Computed values

BaAgSbSe<sub>3</sub> (P2<sub>1</sub>/m, No. 11) | PET-OMat-S+D3(BJ) (machine-learned potential) | volume: 27.1 Å³/atom
La<sub>3</sub>Al<sub>2</sub>I<sub>2</sub> (P-1, No. 2), neutral Al-on-I antisite defect (next to 5 La), 28-atom supercell, referenced to the pure elements | PBEsol | formation energy: 3.63 eV